Calculated properties

Within RPBE on r2SCAN+rVV10 geometries, (001)-oriented polar orthorhombic ZrO₂ (space group Pca2_1) between short-circuited oxygen-terminated IrO₂(100) electrodes (8 cation planes thick, rutile IrO2 strained to fit the film, single domain, polarization counted from cubic fluorite, polarized from bottom to top, with one O moved from the film's outermost layer into the electrode at the bottom interface, one per 80 Å², neutral cell) (remark: the same calculation in r2SCAN+rVV10 missed its lab check; an electrode reconstructed; the film didn't stay uniform, so its phase and any polarization are only the starting ones) is found to have an energy to transfer that O atom into the electrode of 5.49 eV.